Calculated properties

Within r2SCAN+SOC, a (010)-oriented surface of Cd1 Mg2 S3 (space group Fdd2) (18.1 Å slab) is found to have an ionisation energy of 6.58 eV.
Within r2SCAN, a neutral Co-on-Fe antisite (site 3 of 3) in Fe3Co (space group I4/mmm) (32-atom cell) is found to have a density of states within about 0.4 eV of the Fermi energy of 0.382 states/eV per atom, a spin polarisation of the electronic states near the Fermi level of -33.43 %, a total magnetic moment per cell of 76.85 μ_B and a largest local magnetic moment (spin contribution) of 2.804 μ_B.
Within PBEsol, Cr2 Si3 Ti3 (space group P63/mcm) is found to have a density of states within about 0.4 eV of the Fermi energy of 0.779 states/eV per atom.
Within PBEsol, Ge11 Si3 Sn2 (space group Pm) is found to have an incompressibility of 67 GPa.